- indium gallium zinc oxide (ZnInGaO<sub>4</sub>) (R3m), yttrium incorporated on the indium sublattice: DD-RSH-CAM d<sub>NN</sub>(Y–O) at q = +2 2.15 Å, Y dopant offset from the lattice site at q = +2 0.38 Å, d<sub>NN</sub>(Y–O) at q = +1 2.24 Å, Y dopant offset from the lattice site at q = +1 0.12 Å, d<sub>NN</sub>(Y–O) at q = 0 2.24 Å, Y dopant offset from the lattice site at q = 0 0.13 Å
- cleavage of the Ge–H bond in the SiGe cluster model GeH(SiH<sub>3</sub>)<sub>2</sub>–H by HF in aqueous solution, 1 M etchant, +3 explicit H2O, direct reaction, no adduct formed: ωB97M-V/SMD//B3LYP-D4 (remark: this method missed its lab check) Gibbs free energy of the reactant complex relative to the separated reactants at 25 °C 30.4 kJ/mol, relative Gibbs free energy of the TS for Ge–F formation, Ge–H cleavage and 4 H transfers at 25 °C (separated reactants = 0) 147.0 kJ/mol, ΔG(separated reactants → product complex) at 25 °C 17.0 kJ/mol
- Me-amd ligand loss from RuO(Me-amd)* to give RuO* and Me-amd* on the (10-11) surface of ruthenium, Me-amd: N,N'-dimethylacetamidinate: rev-vdW-DF2 (remark: this method missed its lab check) reaction barrier measured from the adsorbed reactant 0.59 eV
- diamond cubic Si (Fd-3m), Mo on Si's site, charge -1, spin 1/2, about D2d symmetry, nucleus: Si with 3 Si at 2.35 to 2.36 Å and 1 Mo at 2.41 Å, 2.41 Å from the atom with the most spin, mean of 4 alike: PBEsol on HSE06 geometries (remark: the isotropic part lacks core polarization) isotropic ²⁹Si hyperfine parameter A<sub>iso</sub> 31.0 MHz, A<sub>dip</sub>(²⁹Si) (A∥ = A<sub>iso</sub> + 2A_dip) 0.59 MHz
- antiparallel-stacked PtSe<sub>2</sub> bilayer (interlayer sliding, AbC AcB → AbC BaC), biaxial strain ε = -2%, site order: bottom to top, uppercase = anion: DFT (LDA) (remark: not checked against measurements) a (constrained to the lattice constant of an identically strained monolayer) 3.605 Å, change in the electrostatic potential rise from the vacuum below to the vacuum above -217.6 mV, switchable 2D polarisation (half the magnitude of the change in vertical dipole per unit area) 0.963 pC/m, energy barrier for interlayer sliding 33.43 meV per unit cell, lateral sliding barrier divided by the in-plane cell area 2.970 meV/Å^2, maximum interlayer shear stress 734 MPa
- β-Si3N4(0001) with 6.0 OH and 6.0 NH per nm², reaction RuCpEt(CO)2 → Ru(C5H5)Et(CO)* + CO (RuCpEt(CO)2 = dicarbonyl(cyclopentadienyl)(ethyl)ruthenium), 1.50 nm² cell: ωB97M-V//r2SCAN+rVV10 (remark: r2SCAN+rVV10 missed its lab check on barriers; the slab has a lower form) energy barrier with respect to the adsorbed state 2.05 eV, E<sub>TS</sub> relative to the separated reactants 1.29 eV
- intermetallic Pd<sub>2</sub>PbBi (Cmc2<sub>1</sub>), at the r2SCAN equilibrium geometry, lattice constants ordered b < a < c: DFT-PBEsol product of bulk resistivity and electron mean free path for current along a, with constant mean free path 18.8 ×10⁻¹⁶ Ω m², ρλ along the b axis at constant λ 17.9 ×10⁻¹⁶ Ω m², ρλ along the c axis at constant λ 23.6 ×10⁻¹⁶ Ω m², ρ<sub>0λ</sub> from the directionally averaged conductivity in the constant-mean-free-path approximation 19.8 ×10⁻¹⁶ Ω m²
- electron-attachment-induced cleavage of vapor-phase BeBr<sub>2</sub> into neutral BeBr and the atomic bromine anion: ωB97M-V//ωB97X-D3(BJ) (remark: not checked against measurements) thermochemical threshold at 0 K 1.63 eV
- aqueous conversion of [Sb(C4H3O6)(OH)]⁻ (distorted trigonal pyramidal, singlet, ligand bound by 1 alcohol O and 1 carboxyl O, protonated at alcohol O) to [Sb(C4H3O6)(OH)(H2O)]⁻ (seesaw, singlet, ligand bound by 1 alcohol O and 1 carboxyl O, protonated at alcohol O), balanced by liquid water; ligand, in any protonation state: L-tartrate: ωB97M-V/SMD//B3LYP-D4 with no outer waters (remark: not checked against measurements) standard free energy change ΔG° at 25 °C 6.6 kJ/mol
- ordered In<sub>0.75</sub>Al<sub>0.25</sub>As (P-43m), tin incorporated on the indium sublattice, chemically ordered alloy: DD-RSH-CAM + a hydrogenic model with r2SCAN's band mass (remark: spin-orbit coupling matters here, and is left out; this method missed its lab check) (+/0) CTL above the VBM 1.15 eV, (+/0) CTL below the CBM 0.00 eV
- amorphous Ga-Zn oxide (Ga:Zn = 1:2), O atom (bonded to 2 Ga and 1 Zn; 2.34 Å from the defect) at an O vacancy (charge +2; the missing O was bonded to 4 Zn; nearest metals Zn at 2.1 Å, Zn at 2.4 Å, Zn at 2.5 Å, Zn at 2.9 Å and Ga at 3.0 Å): HSE06 on r2SCAN geometries (remark: such values missed their lab check; a learned potential made the glass; includes a lasting rearrangement of the glass) ¹⁷O C_Q 3.18 MHz
- Mg in place of one Co atom in the top plane of the ferromagnetic Co(0001) surface, Mg relaxes off the site: rev-vdW-DF2 (remark: this method missed its lab check on pure metals) Mg_Co defect formation energy (μ_Mg from solid Mg, μ_Co from ferromagnetic bulk Co) -0.56 eV, seg. energy (ref. like site at depth 4.0 Å, negative favors this site) -1.29 eV
- gaseous Ni(CO)2(NMe3), name: dicarbonyl(trimethylamine)nickel: ωB97X-D3(BJ) central atom–ligand distance d(Ni–C) 1.767 Å, d(Ni–N) 2.069 Å, C–Ni–C angle 121 °, smallest C–Ni–N valence angle 119 °, maximum bond angle θ(C-Ni-N) 120 °
- Cl⁺ fragment ion production via e⁻ + TaH<sub>2</sub>Cl<sub>2</sub> → TaH<sub>2</sub>Cl + Cl⁺ + 2e⁻ in the gas phase: PBE0-D3(BJ)//ωB97X-D3(BJ) (remark: not checked against measurements) thermochemical threshold at 0 K 17.96 eV
- gaseous Sn(C4H10Se)2Cl4 (C4H10Se has SMILES CC[Se]CC), from the crystal with space group P21/c, 2 formula units per primitive cell: rev-vdW-DF2 molecular dipole moment 1.32 D, harmonic wavenumber of the lowest-frequency vibrational mode 17 cm-1, d<sub>avg</sub>(Sn–Cl) 2.448 Å, d<sub>avg</sub>(Sn–Se) 2.787 Å
- single N-for-O substitution in an amorphous oxide with cation composition In:Ga:Zn = 1:2:1, at an O site with original bond lengths of 1.85 and 1.86 Å (Ga–O) and 2.22 Å (In–O): HISS (remark: a learned potential made the glass; not checked against measurements, and a related check on crystals missed; a single hole may be bound too weakly; one site in one model; includes a lasting rearrangement of the glass) effective correlation energy U 0.53 eV